First-principles data

r²SCAN+rVV10 gives the etch step (*Si)2(*SiH)SiF + F2(g) → (*Si)2SiF2 + *SiHF (F2 breaking the Si-Si dimer bond) on Si(100)-(2×1), with one H on each dimer atom (1.18 nm² cell) a length of the new Si-F bond in the product (shorter of two) of 1.59 Å and a length of the new Si-F bond in the product (longer of two) of 1.60 Å. RPBE on r²SCAN+rVV10 geometries predicts that Zn/1H-WSe2 monolayer with one upper-face Se monovacancy (one Zn atom, no substrate) (remark: not checked against measurements; a trap on the path costs more to leave) has a through-sheet diffusion barrier from above, starting at the landing site of 4.38 eV and an activation energy for passing through the sheet from below, starting from the landing site of 4.40 eV.